Calculated properties

## (0001)-oriented hexagonal La2O3 with a hydroxyl-terminated surface carrying 10.0 OH sites per nm², inhibitor layer of butanethiol (bound by BuSH + OH* → C4H9S* + H2O), 0.8 molecules per nm² in a 1.20 nm² surface cell
r2SCAN+rVV10 results
remark: the slab has a lower form
fraction of surface area covered by the molecules' vdW spheres: 0.26
largest opening diameter: 7.4 Å
average layer height above the surface, taken at the molecules' uppermost atoms: 4.4 Å

## interstitial F in a stack of amorphous HfO2 and amorphous SiO2 between TiN(001) electrodes with 1.7 more O per nm², 1.8 Å from the electrode's outer plane at interface 1 (with the amorphous HfO2), 8.6×10¹³ per cm²
GGA-PBEsol results
remark: one site in one model; includes a wider rearrangement of the stack; only its sign was checked against measurements
shift in electron barrier height (positive if the EWF increases): -0.16 eV

## isolated slab with 5 metal-atom layers built from bulk P42/nmc Hf0.5Zr0.5O2 in the (001) orientation, indexed with a = 3.6 Å, b = 3.6 Å, c = 5.2 Å, alternating Hf/Zr layers, no adsorbates
one-shot HSE06 on r2SCAN+rVV10 orbitals and geometries results
remark: not checked against measurements; the k-mesh can miss a band edge
IP (average of both sides): 8.39 eV
electron affinity referenced to the mean vacuum level of the two surfaces: 3.08 eV
calculated band gap (counting any surface states): 5.31 eV

## Fe + Ba system (two neutral atoms in free space), lowest electronic state identified
scalar-relativistic r2SCAN results
energy difference ΔE between the second-lowest and lowest electronic configurations found at a separation of 0.3 Å: 0.11 eV
energy difference ΔE between the second-lowest and lowest electronic configurations found at a separation of 0.4 Å: 0.96 eV
energy difference ΔE between the second-lowest and lowest electronic configurations found at a separation of 0.45 Å: 0.69 eV
energy difference ΔE between the second-lowest and lowest electronic configurations found at a separation of 0.5 Å: 0.36 eV
energy difference ΔE between the second-lowest and lowest electronic configurations found at a separation of 0.6 Å: 0.49 eV
energy difference ΔE between the second-lowest and lowest electronic configurations found at a separation of 1.5 Å: 0.64 eV

## peroxide center from intrinsic hole trapping (q = +2) in amorphous indium-gallium-zinc oxide with a metal atom ratio of 1:3:2, charge +2, as a peroxide ion, with O bonded to Zn at 1.94 Å, Zn at 2.06 Å, and O bonded to Zn at 2.04 Å, Zn at 2.11 Å, In at 2.26 Å
r²SCAN results
remark: a learned potential made the glass; the holes would rather be in the valence band
O–O bond length: 1.533 Å
highest harmonic LVM wavenumber of the defect in a rigid host: 784 1/cm
average Bader charge of those O atoms: -0.71 e

## amorphous-phase SiO2, reaction Si-O + H2 → Si-H + H-O of one molecule with one Si-O bond, scission of a representative 1.63 Å bond, with 4 O around the attacked silicon and 2 Si subtending 128° at the leaving oxygen
r2SCAN+rVV10 results
remark: this method missed its lab check on reaction energies; a learned potential made the glass
energy change on reaction, starting from the free gas and the gas-free glass (negative when favoured): 1.61 eV

## Ga2O3 with an amorphous structure, Ga atom (bonded to 4 O; 3.90 Å from the defect) at an O vacancy (charge 0; the missing O was bonded to 4 Ga; nearest metals Ga at 1.5 Å, Ga at 1.8 Å, Ga at 2.3 Å, Ga at 2.3 Å and Ga at 3.4 Å)
LAK on r2SCAN geometries results
remark: such values missed their lab check; a learned potential made the glass
⁷¹Ga quadrupole coupling C_Q (eQV_zz/h): -19.2 MHz

## gas-phase ion-pair formation e⁻ + MoO2Cl(OiPr) → MoO2(OiPr)⁺ + Cl⁻ + e⁻
ωB97M-V//ωB97X-D3(BJ) results
remark: not checked against measurements
reaction threshold energy from thermochemistry at 0 K: 9.14 eV

## dissociative electron attachment to gas-phase B(SiH3)Cl2 yielding Cl⁻ and B(SiH3)Cl
r2SCAN-D4//ωB97X-D3(BJ) results
remark: not checked against measurements
reaction threshold energy from thermochemistry at 0 K: 1.38 eV

## gaseous MnMe2, name: dimethylmanganese
binary-encounter-Bethe (BEB) theory on Hartree-Fock orbitals with an ωB97M-V threshold results
remark: not checked against measurements; its ionization threshold is unsure; Hartree-Fock's electronic state may differ from DFT's
peak electron-impact TICS: 9.81 Å²
electron kinetic energy at the ionisation cross-section peak (E_peak): 72 eV

## Be-doped wurtzite ZnO with Be on 25% of cation sites, (0001) film, biaxial strain ε = +1%, one Zn36Be12O48 quasirandom cell, no domain walls
r²SCAN results
remark: not checked against measurements
piezoelectric coefficient e33: 1.25 C/m²
piezoelectric coefficient e31: -0.47 C/m²
piezoelectric coefficient e15: -0.35 C/m²
substrate-clamped piezoelectric coefficient (e31,f): -1.05 C/m²

## gaseous Fe(acac)2⁺, cation of: bis(acetylacetonato)iron
ωB97M-V//ωB97X-D3(BJ) results
multiplicity of the most stable spin state: 6

## ZrSi2 (zirconium disilicide) (Cmcm), 0.2 at.% Zr-rich
PBEsol + dilute-defect thermodynamics results
remark: the same calculation in r2SCAN missed its lab check on diffusion in compounds
Q_eff (Si vacancy, ∥ c, 300 °C), formation plus migration: 0.55 eV
Q_eff ∥ c (300 °C, Zr antisite-vacancy pair, formation + migration): 2.04 eV
apparent activation energy for diffusion parallel to c by the Si interstitial mechanism at 300 °C, formation and migration energies combined: 4.93 eV

## rutile TiO2 with 1 Gd for Ti and 1 Ta for Ti in 8 formula units, lowest arrangement found, stress-free, space group P1
r2SCAN+rVV10 results
remark: not checked against measurements; 4f levels left out
O character of the VBM: 0.98
titanium character of the conduction-band-edge states: 0.92
oxygen character of the conduction-band-edge states: 0.05

## gaseous MoO2HCl, name: chlorohydridodioxomolybdenum
binary-encounter-Bethe (BEB) theory on Hartree-Fock orbitals with an ωB97M-V threshold results
remark: not checked against measurements; Hartree-Fock's electronic state may differ from DFT's
electron-impact TICS at 200 eV: 7.87 Å²
electron-impact TICS at 500 eV: 4.82 Å²
electron-impact TICS at 1000 eV: 2.98 Å²

## K + Ba system (two neutral atoms in free space), lowest-lying state found, rV(r)/(Z_1Z_2) in atomic units
scalar-relativistic r2SCAN results
remark: not checked against measurements
screening function of the repulsive pair potential at 0.25 Å: 0.176
screening function of the repulsive pair potential at 0.3 Å: 0.137
screening function of the repulsive pair potential at 0.35 Å: 0.108
screening function of the repulsive pair potential at 0.4 Å: 0.0866
screening function of the repulsive pair potential at 0.45 Å: 0.0711
screening function of the repulsive pair potential at 0.5 Å: 0.0590

## MgO (magnesium monoxide), Pb_Mg defect, ground-state configuration in each charge state
HSE results
remark: not checked against measurements
relaxation volume of the defect with charge +1, electron chemical potential at the VBM: 15.6 Å³
relaxation volume in charge state +1 with the Fermi level at the conduction band minimum: 25.9 Å³

## Al(N(CH3)2)2(Me-amd)* → Al(N(CH3)2)(Me-amd)* + N(CH3)2* on the Al/Ni-terminated NiAl(110) surface, Me-amd: N,N'-dimethylacetamidinate
optB88-vdW//rev-vdW-DF2 results
remark: this method puts whole depositions too far uphill
energy change of the surface reaction, each species adsorbed on its own: -0.01 eV

## rhombohedral (R3m) InGaZnO4 in which 6.25% of the In is replaced by Sn ([Sn] = 7.7×10²⁰ cm⁻³), Ga and Zn on separate crystal planes, periodically arranged neutral dopants, cell fixed to the undoped r2SCAN one, spin-orbit interaction omitted
TASK on r2SCAN geometries results
remark: not checked against measurements
band velocity renormalization v/v_undoped at the Fermi surface (corrected for Brillouin-zone folding): 0.98
Fermi-surface spectral weight of the unfolded band: 97 %
proportion of the band's wavefunction weight on Sn sites at E = EF: 3.6 %
Fermi-surface band character from the original atom on the dopant site, before substitution: 1.7 %

## Mo-doped SnO2 (P42/mnm, 6.25% of Sn sites substituted, 1.7×10²¹ cm⁻³), periodically doped with neutral impurities, r2SCAN cell parameters from before doping, excluding SOC
HSE06 on r2SCAN geometries results
remark: not checked against measurements
magnetic moment per dopant atom: 2 μ_B
μ(Mo): 1.71 μ_B
spin magnetic moment on the atoms coordinating Mo: 0.01 μ_B

## monoclinic hafnium(IV) oxide (P21/c), N_O-Si_Hf complex, charge 0, spin 1/2, on the O site with 4 Hf at a mean 2.20 Å, about C1 symmetry, nucleus: O with 3 Hf at 2.06 to 2.15 Å, 2.39 Å from the atom with the most spin
HSE results
remark: this charge is never the stable one
p contribution to the site's PAW-sphere spin magnetisation: 0.128 electrons

## a 5-atom Mo cluster on Mo(110), unreacted with the surface
r2SCAN+rVV10 results
remark: this method missed its lab check
energy of the heaped or upright form less the flat-lying form: 1.61 eV

## Al1 Pd1(201) (P213), outer planes as cut: Pd/Pd/Pd/Al at depths of 0.0/0.4/0.6/0.8 Å
RPBE//rev-vdW-DF2 results
remark: not checked against measurements
specific surface energy (at mid-range chemical potentials): 1.57 J/m^2

## Si(100)-(2×1), with one H on each dimer atom, after replacing 0.8 H per nm² by Br, 1.18 nm² cell
r2SCAN+rVV10 results
remark: from a provisional projection
pre-modification mean ICOHP of the Si-Si back bonds that survive, at surface Si that becomes bonded to 1 added Br: -5.35 eV
final-state average ICOHP of the unbroken back bonds to Si of surface Si atoms having 1 added Br neighbors: -5.34 eV